Li2ReRu2Rh3 (space group P3m1) / r2SCAN / density 10.79 g/cm³ / cohesive energy 5.03 eV/atom / states at Fermi level 0.868 per eV per atom
PbHg2Te2Br2 (space group I212121), temperature: 300 / Boltzmann equation in PET-MAD, on a structure that the potential relaxed and DFT didn't / mean lattice thermal conductivity at 300 K by the Boltzmann equation in a learned potential 0.35 W/(m K) / lattice thermal conductivity in its best direction at 300 K by the Boltzmann equation in a learned potential 0.51 W/(m K) / lattice thermal conductivity in its worst direction at 300 K by the Boltzmann equation in a learned potential 0.27 W/(m K) / ratio of the best direction's lattice thermal conductivity to the worst's at 300 K by the Boltzmann equation in a learned potential 1.91 / mean lattice thermal conductivity with one isotope of each element at 300 K by the Boltzmann equation in a learned potential 0.35 W/(m K) / mean width of the phonons, as a share of their frequency, at 300 K by the Boltzmann equation in a learned potential 5.6 %
baddeleyite-type TiO2 (space group P21/c), gap: G0W0, wavelength: 315, thickness: 500 / r2SCAN with independent particles and G0W0's gap / electronic permittivity by independent particles 6.09 [measured: TiO2 (rutile, P42/mnm): electronic permittivity = 7.37 (weighted mean over directions)]
KNa4InO4 (space group P-42m) / r2SCAN / volume 16.3 Å³ per atom